Task: estimate the rSCAN result for Ag1 Ga1 S1 Se1 (I2_12_12_1) (remark: doubtful: it includes the strain energy of another functional's geometry).
Answer: ΔEf -0.58 eV atom⁻¹

Q: What does WC give for β-quartz germania (P6_222) (remark: doubtful: it includes the strain energy of another functional's geometry)?
A: The ΔEf is -1.54 eV atom⁻¹.
As measured, GeO2 (phase not stated) has a formation enthalpy of -539.2 kJ/mol.

Task: estimate the DFT (PBEsol) result for Cs1 F6 Hg1 Mn1 Rb1 (F-43m).
Answer: ΔEf -2.37 eV atom⁻¹

Task: estimate the SevenNet-l3i5 (machine-learned potential) result for Se4 Sn1 V1 (P2/m) (remark: doubtful: it includes the strain energy of another functional's geometry).
Answer: ΔEf -0.43 eV atom⁻¹

Task: estimate the WC result for a two-dimensional crystal of Ga4 S2 Se1 Te1.
Answer: ΔEf -0.54 eV atom⁻¹

Q: What does SevenNet-0 (machine-learned potential) give for Al4 Ge1 O8 (C2/m)?
A: The ΔEf is -2.74 eV atom⁻¹.

Task: estimate the PET-OMat-S (machine-learned potential) result for Al3 Ga4 S12 Sc1 (R3).
Answer: ΔEf -0.84 eV atom⁻¹

Task: estimate the DFT (PBEsol) result for Hf1 N1 Ti1 (Cmmm).
Answer: ΔEf -1.40 eV atom⁻¹